Q: What does PBEsol give for the (10-10) facet of hexagonal Ti3Zr3Ge2Si (P-62m) (12.1 Å film)?
A: The density of electronic states g(E) within roughly 0.2 eV on either side of the Fermi level is 0.904 states/eV per atom.

Task: estimate the r2SCAN result for a substitutional In impurity at the Ga site (site 2 of 2) in tetragonal Al3Ga5As8 (P-4m2) (1 in 20).
Answer: computed maximum gap around the Fermi energy 1.396 eV and computed ε(lowest unoccupied) − ε(highest occupied) 1.396 eV

Task: estimate the vdW-DF-cx result for tetragonal Zn2Cu4Y (I4/mmm).
Answer: computed band gap 0.0 eV

Task: estimate the PBEsol result for hexagonal ZrHfCSb (P6_3mc).
Answer: density of electronic states g(E) within roughly 0.4 eV on either side of the Fermi level 0.439 states/eV per atom

Q: What does vdW-DF-cx give for a neutral vacancy on the Cd sublattice (site 1 of 3) in rhombohedral ZnCd5S3Se3 (R3) (24-atom cell) (remark: doubtful)?
A: The net μ_spin per cell is 0.468 Bohr magnetons and the largest atomic spin magnetic moment is 0.119 Bohr magnetons.

Q: What does BLYP give for a neutral Nb antisite on the Mo site in rhombohedral Mo3NbHf2 (R-3m) (24-atom cell)?
A: The density of electronic states g(E) within roughly 0.4 eV on either side of the Fermi level is 0.809 states/eV per atom.

Task: estimate the r2SCAN result for the (1 0 0) facet of tetragonal Pd3Fe (I4/mmm) (5.8 Å film).
Answer: γ_surf 1.8 J/m^2

Q: What does BLYP give for Ge substituting for Ir in A15 V3Ir (Pm-3n) (1 in 8) (remark: doubtful: it includes the strain energy of another functional's geometry)?
A: The substitution energy E_sub is 1.4 eV.

Q: What does r2SCAN give for the (1 1 0) facet of cubic Al2CoRh (Fm-3m) (16.4 Å film)?
A: The density of electronic states g(E) within roughly 0.2 eV on either side of the Fermi level is 0.361 states/eV per atom.

Task: estimate the PET-MAD-S 1.6 (machine-learned potential) result for cubic InCu4Sb (F-43m).
Answer: formation energy per atom 0.1 eV/atom

Q: What does HSE06 give for triclinic K2GeSe3 (P-1)?
A: The a-axis lattice constant is 6.913 Å, the b lattice parameter is 7.543 Å and the c is 8.729 Å.

Q: What does rev-vdW-DF2 give for a neutral Ge vacancy in VWGeSi3 (Amm2) (36-atom cell)?
A: The density of electronic states g(E) within roughly 0.4 eV on either side of the Fermi level is 0.441 states/eV per atom.